Relaxed structures from a DFT study of Cl on Se's site beside a vacancy of Se across the layer in free-standing monolayer 2H-MoSe2

They can include metastable forms and reference structures, such as a clean host or a free molecule. Learned potentials proposed many of the starting structures, and made any amorphous part.

A slab (ClMo36Se70, charge +1), relaxed in rev-vdW-DF2:
107
Lattice="19.8217 0 0 -9.9108 17.1661 0 0 0 19" pbc="T T F"
Se 6.569 1.911 7.811
Se 9.91 1.908 7.797
Se 13.252 1.91 7.81
Se 4.931 4.754 7.814
Se 8.251 4.765 7.79
Se 11.57 4.765 7.789
Se 14.89 4.754 7.812
Se -3.288 7.594 7.811
Se 0 7.57 7.837
Se 3.288 7.594 7.812
Se 6.6 7.623 7.79
Se 9.911 7.629 7.783
Se 13.221 7.623 7.789
Se -4.957 10.489 7.798
Se -1.651 10.472 7.808
Se 1.651 10.472 7.808
Se 4.956 10.489 7.798
Se 8.26 10.498 7.79
Se 11.561 10.498 7.79
Se -6.63 13.382 7.812
Se -3.318 13.36 7.808
Se 0 13.35 7.806
Se 3.318 13.36 7.808
Se 6.63 13.382 7.811
Se 9.911 13.379 7.813
Se -5.006 16.241 7.837
Se -1.667 16.219 7.808
Se 1.667 16.219 7.807
Se 5.006 16.241 7.835
Se 3.18 1.919 7.871
Se 16.643 1.918 7.869
Se -1.6 4.654 7.87
Se 1.601 4.654 7.871
Se -8.331 16.314 7.87
Se 8.332 16.314 7.87
Mo 3.252 0.029 9.535
Mo 6.589 0.01 9.486
Mo 9.911 0.003 9.472
Mo 13.233 0.009 9.485
Mo 16.57 0.029 9.534
Mo 4.924 2.862 9.502
Mo 8.249 2.862 9.468
Mo 11.573 2.862 9.467
Mo 14.898 2.861 9.5
Mo -3.289 5.693 9.501
Mo 0 5.661 9.535
Mo 3.289 5.693 9.502
Mo 6.602 5.718 9.469
Mo 9.911 5.721 9.458
Mo 13.22 5.718 9.468
Mo -1.652 8.561 9.486
Mo 1.652 8.561 9.486
Mo 4.952 8.572 9.468
Mo 8.259 8.583 9.458
Mo 11.563 8.582 9.458
Mo 14.869 8.572 9.467
Mo -3.307 11.441 9.473
Mo 0 11.436 9.476
Mo 3.307 11.441 9.472
Mo 6.614 11.451 9.468
Mo 9.911 11.45 9.469
Mo 13.207 11.451 9.468
Mo -8.276 14.332 9.502
Mo -4.973 14.315 9.486
Mo -1.658 14.308 9.476
Mo 1.658 14.308 9.475
Mo 4.973 14.315 9.485
Mo 8.276 14.331 9.501
Mo 0 0.114 9.591
Mo -1.553 2.803 9.59
Mo 1.553 2.803 9.591
Se 9.911 1.913 11.138
Se 8.262 4.771 11.136
Se 11.56 4.771 11.136
Se 6.612 7.63 11.137
Se 9.911 7.629 11.13
Se 13.21 7.629 11.136
Se -4.962 10.486 11.138
Se -1.655 10.485 11.147
Se 1.655 10.485 11.147
Se 4.961 10.486 11.139
Se 8.26 10.486 11.136
Se 11.561 10.486 11.136
Se -3.309 13.35 11.147
Se 0 13.351 11.145
Se 3.309 13.35 11.147
Se -1.654 16.217 11.147
Se 1.654 16.217 11.146
Cl -0.001 1.907 11.217
Se 3.285 1.932 11.212
Se 6.606 1.915 11.155
Se 13.216 1.915 11.154
Se 16.536 1.932 11.21
Se -1.665 4.739 11.211
Se 1.664 4.739 11.212
Se 4.964 4.773 11.162
Se 14.857 4.772 11.16
Se -3.311 7.622 11.155
Se 0 7.617 11.168
Se 3.31 7.623 11.156
Se -6.616 13.348 11.155
Se 6.615 13.348 11.155
Se 9.911 13.341 11.162
Se -8.289 16.215 11.212
Se -4.965 16.217 11.168
Se 4.965 16.217 11.167
Se 8.289 16.215 11.211

A slab (ClMo36Se70, net moment 1 μB), relaxed in rev-vdW-DF2:
107
Lattice="19.8217 0 0 -9.9108 17.1661 0 0 0 19" pbc="T T F"
Se 6.563 1.905 7.798
Se 9.911 1.907 7.785
Se 13.259 1.914 7.801
Se 4.917 4.746 7.798
Se 8.246 4.762 7.776
Se 11.572 4.765 7.78
Se 14.895 4.757 7.812
Se -3.288 7.6 7.806
Se -0.003 7.583 7.825
Se 3.279 7.591 7.797
Se 6.595 7.621 7.776
Se 9.91 7.629 7.772
Se 13.223 7.625 7.782
Se -4.954 10.491 7.79
Se -1.65 10.477 7.798
Se 1.651 10.478 7.794
Se 4.956 10.49 7.784
Se 8.261 10.501 7.78
Se 11.563 10.5 7.781
Se -6.624 13.38 7.806
Se -3.313 13.359 7.798
Se 0.003 13.353 7.793
Se 3.321 13.363 7.793
Se 6.635 13.387 7.8
Se 9.916 13.383 7.81
Se -4.995 16.232 7.826
Se -1.662 16.218 7.794
Se 1.671 16.221 7.793
Se 5.009 16.244 7.821
Se -8.306 16.3 7.847
Se 3.166 1.899 7.854
Se 16.658 1.941 7.882
Se 1.577 4.647 7.858
Se -1.603 4.681 7.85
Se 8.36 16.32 7.882
Mo 9.907 5.719 9.444
Mo 8.254 8.581 9.443
Mo 11.562 8.583 9.448
Mo 3.268 0.008 9.527
Mo 6.595 0.003 9.474
Mo 9.914 0.002 9.458
Mo 13.234 0.008 9.473
Mo 16.563 0.027 9.519
Mo 4.915 2.855 9.486
Mo 8.244 2.859 9.452
Mo 11.572 2.861 9.455
Mo 14.894 2.868 9.498
Mo -3.288 5.706 9.5
Mo -0.012 5.685 9.526
Mo 3.279 5.689 9.485
Mo 6.593 5.713 9.451
Mo 13.219 5.722 9.461
Mo -4.953 8.578 9.46
Mo -1.651 8.572 9.479
Mo 1.649 8.57 9.473
Mo 4.946 8.571 9.451
Mo -6.61 11.449 9.46
Mo -3.303 11.444 9.464
Mo 0.002 11.441 9.464
Mo 3.307 11.445 9.457
Mo 9.914 11.449 9.459
Mo 6.612 11.453 9.454
Mo -8.264 14.328 9.499
Mo -4.963 14.311 9.479
Mo -1.652 14.308 9.464
Mo 1.66 14.31 9.461
Mo 4.973 14.318 9.472
Mo 8.28 14.327 9.497
Mo 0.075 0.083 9.601
Mo 1.517 2.773 9.561
Mo -1.554 2.881 9.606
Se 6.598 1.913 11.139
Se 9.908 1.913 11.122
Se 13.215 1.914 11.144
Se 4.952 4.766 11.141
Se 8.254 4.768 11.119
Se 11.556 4.77 11.122
Se -3.311 7.636 11.148
Se 3.304 7.618 11.138
Se 6.604 7.625 11.118
Se 9.906 7.627 11.115
Se 13.209 7.632 11.127
Se -4.958 10.489 11.13
Se -1.651 10.493 11.138
Se 1.658 10.491 11.134
Se 4.959 10.485 11.121
Se 8.258 10.485 11.121
Se 11.562 10.485 11.126
Se -6.606 13.342 11.148
Se 6.614 13.349 11.142
Se -3.301 13.35 11.139
Se 0.006 13.354 11.132
Se 3.312 13.353 11.132
Se -1.647 16.217 11.135
Se 1.657 16.218 11.132
Cl -0.022 1.897 11.209
Se 3.272 1.925 11.188
Se 16.529 1.927 11.2
Se 1.651 4.728 11.185
Se -1.667 4.782 11.228
Se 14.855 4.777 11.155
Se 0.003 7.632 11.161
Se 9.913 13.339 11.154
Se -8.256 16.194 11.226
Se -4.95 16.212 11.162
Se 4.969 16.219 11.154
Se 8.286 16.216 11.196

A slab (ClMo36Se70, charge -1, net moment 2 μB), relaxed in rev-vdW-DF2:
107
Lattice="19.8217 0 0 -9.9108 17.1661 0 0 0 19" pbc="T T F"
Se 6.566 1.906 7.809
Se 9.911 1.905 7.793
Se 13.255 1.906 7.81
Se 4.921 4.749 7.818
Se 14.9 4.748 7.818
Se 8.247 4.762 7.788
Se 11.574 4.762 7.788
Se -3.283 7.594 7.809
Se 0 7.585 7.829
Se 3.283 7.594 7.809
Se 6.596 7.622 7.788
Se 9.91 7.63 7.781
Se 13.225 7.622 7.788
Se -4.954 10.491 7.792
Se -1.65 10.478 7.798
Se 1.65 10.478 7.798
Se 4.954 10.492 7.793
Se 8.26 10.504 7.789
Se 11.562 10.504 7.788
Se -6.627 13.388 7.81
Se -3.313 13.359 7.798
Se 0 13.351 7.797
Se 3.314 13.359 7.799
Se 6.627 13.388 7.811
Se 9.91 13.392 7.82
Se -4.993 16.234 7.83
Se -1.663 16.217 7.799
Se 1.664 16.217 7.799
Se 4.994 16.235 7.832
Se 3.181 1.914 7.868
Se 16.64 1.914 7.869
Se -1.597 4.658 7.868
Se 1.597 4.657 7.869
Se -8.327 16.316 7.869
Se 8.328 16.316 7.872
Mo 3.281 0.013 9.53
Mo 6.6 -0.001 9.481
Mo 13.223 0 9.482
Mo 16.542 0.015 9.531
Mo 4.927 2.856 9.503
Mo 8.25 2.858 9.462
Mo 11.572 2.858 9.463
Mo 14.894 2.856 9.504
Mo -3.286 5.701 9.503
Mo -0.001 5.694 9.528
Mo 3.285 5.701 9.503
Mo 6.598 5.717 9.465
Mo 9.91 5.719 9.453
Mo 13.223 5.717 9.465
Mo -4.949 8.576 9.462
Mo -1.648 8.576 9.48
Mo 1.648 8.576 9.48
Mo 4.948 8.576 9.462
Mo 8.256 8.585 9.453
Mo 11.565 8.585 9.453
Mo -3.302 11.444 9.464
Mo 0 11.441 9.467
Mo 3.302 11.444 9.465
Mo -6.609 11.453 9.462
Mo 6.609 11.454 9.463
Mo 9.911 11.455 9.466
Mo -8.268 14.333 9.504
Mo -4.959 14.312 9.481
Mo -1.654 14.306 9.467
Mo 1.654 14.306 9.468
Mo 4.96 14.312 9.482
Mo 8.269 14.332 9.505
Mo 0 17.164 9.465
Mo 0.003 0.075 9.609
Mo -1.588 2.824 9.606
Mo 1.587 2.823 9.606
Se 6.608 1.909 11.149
Se 9.911 1.909 11.13
Se 8.26 4.768 11.128
Se 11.561 4.768 11.129
Se -3.306 7.63 11.149
Se 3.305 7.629 11.149
Se 6.607 7.63 11.128
Se 9.911 7.629 11.121
Se 13.214 7.63 11.128
Se -4.957 10.489 11.129
Se -1.653 10.492 11.14
Se 1.653 10.492 11.14
Se 4.957 10.489 11.13
Se 8.259 10.49 11.129
Se 11.564 10.49 11.128
Se -6.607 13.349 11.149
Se -3.302 13.348 11.141
Se 3.302 13.348 11.141
Se 0 13.351 11.137
Se -1.649 16.212 11.141
Se 1.649 16.212 11.141
Cl -0.001 1.91 11.192
Se 3.307 1.911 11.217
Se 13.213 1.909 11.15
Se 16.514 1.913 11.218
Se -1.658 4.77 11.216
Se 1.657 4.769 11.216
Se 4.959 4.77 11.157
Se 14.862 4.771 11.157
Se 0 7.633 11.164
Se 6.608 13.349 11.151
Se 9.911 13.347 11.158
Se -8.258 16.207 11.218
Se -4.95 16.209 11.166
Se 4.951 16.21 11.166
Se 8.261 16.208 11.219

A slab (ClMo36Se70, charge -2, net moment 1 μB), relaxed in rev-vdW-DF2:
107
Lattice="19.8217 0 0 -9.9108 17.1661 0 0 0 19" pbc="T T F"
Se 3.218 1.864 7.809
Se 6.57 1.894 7.801
Se 9.91 1.902 7.784
Se 13.248 1.908 7.805
Se 4.904 4.737 7.802
Se 8.239 4.761 7.775
Se 11.566 4.765 7.779
Se 14.883 4.759 7.818
Se -3.287 7.6 7.805
Se -0.007 7.575 7.82
Se 3.271 7.583 7.794
Se 6.588 7.62 7.773
Se 9.904 7.633 7.768
Se 13.219 7.628 7.779
Se -4.952 10.494 7.784
Se -1.646 10.471 7.792
Se 1.651 10.472 7.789
Se 4.952 10.493 7.779
Se 8.257 10.512 7.773
Se 11.56 10.511 7.775
Se 0.008 13.347 7.789
Se -6.614 13.389 7.802
Se -3.298 13.35 7.787
Se 3.32 13.362 7.789
Se 6.632 13.404 7.794
Se 9.913 13.411 7.803
Se -4.972 16.222 7.827
Se -1.648 16.208 7.787
Se 1.672 16.217 7.792
Se 5 16.246 7.82
Se -8.263 16.307 7.808
Se 16.623 1.942 7.868
Se 1.567 4.589 7.908
Se -1.629 4.661 7.867
Se 8.374 16.376 7.909
Mo 8.248 2.856 9.449
Mo 6.585 5.712 9.447
Mo 9.903 5.722 9.439
Mo 4.941 8.572 9.445
Mo 8.248 8.589 9.435
Mo 11.559 8.59 9.439
Mo -6.608 11.455 9.45
Mo 6.61 11.463 9.445
Mo 9.909 11.468 9.447
Mo 3.299 0.001 9.528
Mo 13.227 -0.001 9.476
Mo 16.516 0.059 9.526
Mo 4.917 2.838 9.486
Mo 11.562 2.862 9.454
Mo 14.876 2.867 9.504
Mo -0.052 5.695 9.525
Mo 3.277 5.689 9.487
Mo 13.207 5.726 9.459
Mo 16.518 5.711 9.504
Mo -4.956 8.583 9.453
Mo -1.645 8.574 9.475
Mo 1.642 8.567 9.468
Mo -3.296 11.443 9.456
Mo 0.005 11.436 9.458
Mo 3.303 11.445 9.451
Mo -8.257 14.349 9.486
Mo -4.934 14.299 9.473
Mo -1.645 14.301 9.46
Mo 1.662 14.306 9.458
Mo 4.965 14.322 9.468
Mo 8.276 14.345 9.488
Mo -3.287 17.15 9.473
Mo 0.005 17.16 9.456
Mo 0.184 0.14 9.573
Mo 1.618 2.636 9.571
Mo -1.654 2.863 9.64
Se 6.608 1.903 11.133
Se 9.905 1.909 11.119
Se 13.197 1.912 11.144
Se 4.944 4.76 11.135
Se 8.248 4.77 11.112
Se 11.547 4.773 11.118
Se -3.316 7.642 11.143
Se 3.296 7.614 11.135
Se 6.599 7.628 11.108
Se 9.9 7.636 11.104
Se 13.203 7.64 11.118
Se -4.959 10.494 11.119
Se -1.648 10.489 11.133
Se 1.658 10.486 11.127
Se 4.958 10.489 11.112
Se 8.256 10.498 11.108
Se 11.556 10.499 11.112
Se -3.287 13.339 11.137
Se 0.01 13.346 11.127
Se 3.311 13.349 11.127
Se -6.603 13.352 11.133
Se 6.617 13.365 11.135
Se 9.912 13.365 11.136
Se -1.633 16.204 11.137
Se 1.655 16.21 11.133
Cl -0.046 1.934 11.198
Se 3.329 1.892 11.229
Se 16.474 1.922 11.232
Se 1.637 4.689 11.151
Se -1.686 4.799 11.232
Se 14.839 4.785 11.159
Se 0 7.627 11.162
Se -8.231 16.197 11.231
Se -4.926 16.196 11.158
Se 4.958 16.214 11.163
Se 8.322 16.265 11.151
